Calculations on Sn2Ti4CN (space group P-3m1) with r2SCAN meta-GGA yield an electrons per atom (filled shells, C 2p) of 3.4, a band centre from the Fermi level (filled shells, C 2p) of -3.74 eV, an electrons per atom (filled shells, N 2p) of 4.1 and a band centre from the Fermi level (filled shells, N 2p) of -5.69 eV.

With r2SCAN meta-GGA, we obtain for ZrCuAuAl (space group P-6m2) an electrons per atom (filled shells, Al 3p) of 2.7 and a band centre from the Fermi level (filled shells, Al 3p) of -3.37 eV.

Calculations on Sc3Ag2Sn (space group Cmmm) with r2SCAN meta-GGA (remark: metallic, and in good metals electrons carry most of the heat) yield a bulk over shear modulus of 3.44, a longitudinal sound speed of 4.29 km/s, a transverse sound speed of 1.96 km/s, a mean sound speed of 2.21 km/s, a Debye temperature of 239 K and a minimum lattice thermal conductivity of 0.60 W/(m K).

With r2SCAN meta-GGA, we obtain for SrSeO3 (space group Pnma) a mean Bader charge (Sr) of 1.69 e, a mean Bader charge (Se) of 1.99 e and a mean Bader charge (O) of -1.23 e.